Computed values

Compound, Space group, Functional, N(E) within ~0.2 eV of EF [states/eV per atom], Modulus of rigidity (Hill average) [GPa], E_VRH [GPa]
CaMgHfGe2, Cmmm, PBE, 0.290, 50.74, 122.2